Task: estimate the DFT-PBEsol result for C₂CrTa (R3̄m) (alternating spin-up and spin-down (112̄0) planes).
Answer: computed band gap 0.0 eV

Q: What does SevenNet-l3i5+D3(BJ) (machine-learned potential) give for AlIn₃P₂Sb₂ (R3m) (ε_[112̄0] = -0.5%, uniaxial)?
A: The energy relative to the unstrained cell is 0.123 meV/atom and the uniaxial stress, positive in tension is -0.279 GPa.

Q: What does optB86b-vdW give for VWGe2Si2 (P4/mmm) (-1% biaxial strain in the (001) plane)?
A: The density of states within about 0.2 eV of the Fermi level is 0.354 states/eV per atom, the energy relative to the unstrained cell is 3.542 meV/atom and the mean in-plane stress, positive in tension is -3.975 GPa.

Task: estimate the DFT-PBE result for a sheet of MoReS3Se.
Answer: density of states within about 0.2 eV of the Fermi level 0.547 states/eV per atom

Task: estimate the PET-OMAD-S (machine-learned potential) result for HfSi₆W₂ (C222).
Answer: formation energy -0.4 eV per atom

Q: What does DFT-PBEsol give for layered LiCoO2 (R-3m) (+4.5% uniaxial strain along [0001])?
A: The mean transverse strain is -0.624 %.

Task: estimate the DFT-r2SCAN result for GeNbSi₇W₃ (Imm2) (remark: doubtful: it includes the strain energy of another functional's geometry).
Answer: formation energy -0.3 eV per atom

Q: What does vdW-DF-cx give for S₆SeSn₂TaTeV (P3m1)?
A: The density of states within about 0.4 eV of the Fermi level is 0.391 states/eV per atom, the spin polarisation near the Fermi level is 40.10 % and the largest spin moment on one atom is 1.329 μB.

Q: What does DFT-r2SCAN give for K2NaNi2F7 (I4/mmm)?
A: The magnetic moment is 0.0 μB per atom.

Task: estimate the HSE06@PBE result for GeSi (P2₁).
Answer: computed band gap 1.1 eV
When Si0.5Ge0.5 (alloy, amorphous) is measured, the optical gap is 1.45 eV (film, hydrogenated a-Si,Ge:H, about 50 at.% Ge, glow discharge, Tauc plot).

Q: What does PET-OMat-S (machine-learned potential) give for CoNiSi4 (P4/nmm) (+5.4% shear strain between [001] and [100])?
A: The energy relative to the unstrained cell is 7.506 meV/atom and the shear stress is 3.524 GPa.

Task: estimate the PET-OMAD-S (machine-learned potential) result for a sheet of ZrTe2 (+1.5% biaxial strain in its plane).
Answer: lowest optical phonon at the zone centre (negative if imaginary) 98.31 cm⁻¹